Calculated properties

With r²SCAN+rVV10, we obtain for CsTa3SnSb4 [P6/mmm] an enthalpy of formation of -0.30 eV per atom.
With r2SCAN, we obtain for tetragonal Ru2 Sb1 Y5 [I4/mcm, tetragonal] an enthalpy of formation of -0.58 eV per atom.
With r2SCAN, we obtain for NiPtGe [P4/nmm] an enthalpy of formation of -0.37 eV per atom.
With r2SCAN, we obtain for monoclinic Ag1 Al1 Ta1 [P2/m, monoclinic] an enthalpy of formation of -0.12 eV per atom.
Calculations on tetragonal Al16 La47 Nb1 [I4/mmm, tetragonal] with PBEsol yield an enthalpy of formation of -0.18 eV per atom.
With r2SCAN, we obtain for triclinic Al7 Lu8 O24 Sb1 [P-1, triclinic] an enthalpy of formation of -3.38 eV per atom.
Calculations on orthorhombic Ag14 O37 Sb12 [Imm2, orthorhombic] with r2SCAN yield an enthalpy of formation of -1.07 eV per atom.
Calculations on triclinic Al1 Cd2 Li1 Mg1 S6 Zn1 [P1, triclinic] with r²SCAN+rVV10 yield an enthalpy of formation of -1.18 eV per atom.